Calculated properties

densified amorphous SiO2, one HCl molecule, at one cell's bottleneck, in a ring of 11 Si and 11 O atoms, centred 1.39 Å from the nearest atom of the undisturbed glass, closest contact H to O 2.03 Å / r2SCAN on r2SCAN+rVV10 geometries (remark: not checked against measurements; the glass is a bond-switching model; for the intact gas, which may also react with the glass) / permeation activation energy EP (maximum along the most favorable pathway through the glass, measured from the free gas) 3.45 eV / migration barrier from the lowest-energy site to the highest saddle point on the most favorable path through the glass 2.88 eV
MoO((CH3)3CN) adsorbed on Mo(110) / r2SCAN+rVV10//rev-vdW-DF2 (remark: the same calculation in rev-vdW-DF2 missed its lab check; a ligand is bound by another atom than usual) / E_f [Mo(s)/CH4(g)/NH3(g)/H2O(g)/H2(g) references] 0.33 eV